First-principles data

clean m-HfO2(001), surface O atom (bonded to Hf, and to Al of the adsorbate; 0.7 Å above the adsorbate-free surface's top heavy atom) beside reacted AlCl3 (split into AlCl2 (on Hf and O) and Cl (on Hf)), adsorption density 0.95 nm⁻² | r2SCAN on r2SCAN+rVV10 geometries (remark: the surface is metastable, as it has a lower form; other products may be lower) | Bader atomic charge q(O) in the electronic ground state -1.40 e | q_Bader(O) with the core hole (hole charge included) -0.80 e